crystal & symmetry & case & method & remark & result \\
\hline
alpha-aluminium oxide & No. 167 & S incorporated on the O sublattice (S$_{\mathrm{O}}$), charge +4, S relaxed off the site, like an interstitial beside a vacancy, no free-carrier scattering, 1e20 defects/cm³, 300 K, relaxation-time approximation & HSE06 (partly with r²SCAN force constants) + T-matrix and Boltzmann transport & the same calculation in r2SCAN missed its lab check on dopants that give free carriers; the defect's scattering is probably a little low & phonon frequency f_50 at 50% of the accumulated κ$_{ph}$ 3.8 THz; phonon mean free path Λ corresponding to a normalized cumulative thermal conductivity of 50% 46 nm \\
α-cristobalite SiO2(101) with 4.9 single silanols per nm² & - & band of the O-H stretch of weakly hydrogen-bonded OH bonded to Si (the higher in wavenumber of 2 such; one mode per cell) at the reacting site before the step O-HfBr3* + NH3 → O-HfBr2(NH2)* + HBr (earlier: HfBr4 binds at O-H and loses Br as HBr), 1.6 nm² cell & r²SCAN+rVV10 & - & d$_{avg}$ of the bonds involved in the stretching mode 0.963 angstrom; longitudinal Cartesian force constant between the bonded atoms 49.3 eV/Å²; H···O hydrogen bond distance 2.47 angstrom \\
abstraction reaction ScBr$_3$ + CH$_3$ → ScBr$_2$ + CH$_3$Br in the gas phase & - & - & ωB97X-D3(BJ) & - & ΔS$_{rxn}$ at 298 K and 1 bar 0.9 J/(mol K); ΣZPE(products) − ΣZPE(reactants) 17.2 kJ mol⁻¹ \\
gaseous TiCl2(NH2) & - & name: amidodichlorotitanium & binary-encounter-Bethe (BEB) theory on Hartree-Fock orbitals with an ωB97M-V threshold & not checked against measurements & Maxwellian EII rate coefficient at kT_e = 2 eV 2.4e-16 m³/s \\
Pca2_1 ZrO$_2$ (011) slab in vacuum (6 cation layers) & - & polar axis c, bare & r²SCAN+rVV10 & not checked against measurements; it may have no barrier to the lower form; only metastable & relative polar displacement (film center/bulk, along P$_{bulk}$) 58 %; magnitude of the in-plane cation–anion polar displacement at the film center 0.192 angstrom; polar displacement of cations relative to anions at the film center, toward the positive surface 0.057 angstrom \\
an SnS-type monolayer of Pb2SeTe (Pb and Se above, Pb and Te below) & - & uniform polarization reversal at fixed lattice & DFT (PBEsol) & not checked against measurements & activation barrier for polarization switching 0.22 meV per 4-atom cell \\
HfN (hafnium mononitride) & No. 225 & freestanding 1.02-nm-diameter nanowire oriented along the [100] direction, 32 atoms per repeat, as Hf16N16, 300 K, current along the wire & r2SCAN meta-GGA & not checked against measurements & G$_{ball}$ 8.57 G₀; area-normalized ballistic conductance 0.817 ×10¹⁵ S/m²; ratio of ballistic conductance per cross-sectional area to that of the bulk 0.763; CRTA conductivity divided by the bulk value at identical τ 0.539 \\
second transition state in the aqueous cleavage of the Si-O bond of Si(CH2CH2CF3)(CH3)2-OSiH3 (a cluster model of a silylated oxide or low-k film) by OH⁻ & - & 3 further explicit waters, etchant at 1 mol/L, associative path; at this point: Si-O breaks & ωB97M-V/SMD//B3LYP-D4 & - & Wiberg bond order (WBO) of the silicon–oxygen bond to the leaving group 0.20; IAO-derived charge of the silicon center 1.52 e; charge of the departing O atom in the intrinsic atomic orbital basis -1.06 e \\
O$_2$(a) → 2 O(a) over Rh(100) & - & - & r²SCAN+rVV10//rev-vdW-DF2 & the same calculation in rev-vdW-DF2 missed its lab check; it probably has a faster way to split; the saddle is mainly another motion than the bond's breaking & energy barrier for the surface reaction from the adsorbed initial state 0.03 eV; E$_a$,app (from the gas-phase reactant) -1.88 eV \\
pristine AlN(10-10) & - & surface Al atom (bonded to 3 N, and to N of the adsorbate; 0.1 Å below the adsorbate-free surface's top heavy atom; one of 2 alike) beside intact adsorbed N2H4, coverage 1.08 per nm² & PBEsol ΔSCF on r²SCAN+rVV10 geometries & its lab check passed, but had no case like this & ΔE$_B$(Al 2p3/2) relative to the substrate line 0.46 eV \\
galena (lead sulphide) & No. 225 & Al interstitial (Al$_{\mathrm{i}}$), in the growth that favours it most, with chemical potentials relative to the elements of -1.29 eV for Al & r²SCAN+rVV10 with HSE06 band edges + a hydrogenic model with r²SCAN's band mass & a lower state may be missing; not checked against measurements & formation energy E$_f$ of the defect with charge +2 for a Fermi level at the top of the valence band 0.78 eV; formation energy E$_f$ of the defect with charge +1 for a Fermi level at the top of the valence band 1.57 eV; formation energy E$_f$ of the defect with charge 0 for a Fermi level at the top of the valence band 2.38 eV \\
initially clean GaN(10-10) with 1.0 nm⁻² of N replaced, each by 3 Br & - & 0.99 nm² cell & r²SCAN+rVV10 & - & change in vacuum level on surface modification, aligned to the potential in the slab interior 1.08 eV \\
gas-phase ion-pair formation e⁻ + SeH(SMe) → SeH⁻ + SMe⁺ (rearranged) + e⁻ & - & - & CCSD(T)//ωB97X-D3(BJ) & not checked against measurements & thermochemical threshold E$_{th}$(0 K) 8.05 eV \\
aminated monoclinic HfO2(001), with 3.8 bridging NH2 and 3.8 bridging OH per nm² & - & reaction N-H* + AlMe3 → N-AlMe2* + CH4 (first ligand exchange), 1.06 nm² cell & transition-state theory on rev-vdW-DF2//r²SCAN+rVV10 & r2SCAN+rVV10 missed its lab check on barriers & log10 reaction rate (s⁻¹ per free site, from the gas, 1 Torr, 300 °C) 3.0; log10 reaction rate (s⁻¹ per free site, from the gas, 1 Torr, 400 °C) 2.5; base-10 log of the elementary-step rate constant, in s⁻¹, from the adsorbed initial state at 100 °C 1.0; base-10 log of the elementary-step rate constant, in s⁻¹, from the adsorbed initial state at 200 °C 3.5; base-10 log of the elementary-step rate constant, in s⁻¹, from the adsorbed initial state at 300 °C 5.2; base-10 log of the elementary-step rate constant, in s⁻¹, from the adsorbed initial state at 400 °C 6.3 \\
amorphous 2:1:1 indium-gallium-zinc oxide & - & Zn atom (bonded to 5 O; 3.22 Å from the defect) at interstitial H (charge -1; as a hydroxyl; nearest metals Ga at 2.2 Å, Zn at 2.3 Å, In at 2.4 Å, In at 3.0 Å and In at 3.0 Å) & r2SCAN meta-GGA & such values missed their lab check; a learned potential made the glass; it may ionize in a larger cell; metals trap two of the electrons, and in HSE06 such forms are almost never as stable as charge +1 & ⁶⁷Zn C_Q 26.7 MHz; electric field gradient asymmetry parameter 0.72 \\
the gas-phase insertion IrCl3 + SiCl2 → Ir(SiCl3)Cl2 & - & - & PW6B95-D3(BJ)//ωB97X-D3(BJ) & the same calculation in ωB97M-V missed its lab check on transition metals' reaction enthalpies; strong spin-orbit coupling is left out & ΔH$_{rxn}$ at 298 K -312.3 kJ mol⁻¹ \\